Simulation summary

compound & system & functional & remark & abs. IP polar displacement, cations vs. anions, film center [Å] & absolute out-of-plane polar displacement of the cations with respect to the anions at mid-film [Å] \\
\hline
unsupported 8-cation-layer ZrO$_2$ (112) slab cleaved from the tetragonal P42/nmc phase & hkl in the 3.6 × 3.6 × 5.2 Å cell setting, 1 HF/37 Å² adsorbed on each face & r²SCAN+rVV10 & not checked against measurements; it may have no barrier to the lower form; only metastable & 0.028 & 0.000 \\
freestanding ($\bar{1}$01)-oriented monoclinic HfO$_2$ (P21/c) thin film with a thickness of 8 cation layers & with 1 × (2 N in place of 3 O) per side per cell, in-plane cell area 35 Å² & r²SCAN+rVV10 & not checked against measurements & 0.056 & 0.000 \\